formula, space group, method, remark, softest optical mode frequency at q = 0 (negative if unstable) [cm⁻¹]
tetragonal Fe2RuAl3, "P4/mmm, #123", r²SCAN, doubtful: it relaxed to a cell whose proportions differ from the given one's by over 8%, 19.92